Computed values

* Si0.5Ge0.5(100)-(2×1), with one Cl on each dimer atom, etch step (*Ge)(*Si)GeCl2 + Cl2(g) → (*Ge)GeCl3 + *SiCl (Cl2 breaking the Ge-Si back bond; once the site has reacted with 1 Cl2), at the Ge that starts bonded to Cl at 2.18, Cl at 2.27, Si at 2.44 and Ge at 2.52 Å, whose 2.44 Å bond breaks, 1.22 nm² cell: r²SCAN+rVV10 (remark: includes the strain of a crowded layer; one random arrangement of the alloy) outward surface dipole change per cell from before to after the step, with any gas-phase product removed -0.15 e Å
* monoclinic ZrO2, H interstitial paired with a substitutional Si impurity at the Zr site, charge +1, C1 symmetry, local vibrational mode: the 3rd highest of 6, mainly a stretch of O-Si: r2SCAN (remark: its lab check passed, but had no case like this) harmonic vibrational frequency shift on substituting ³⁰Si for the defect's ²⁸Si -10.7 cm-1, ¹⁶O → ¹⁸O isotope shift of the harmonic frequency for an O atom 1.62 Å from the defect Si atom -22.3 cm-1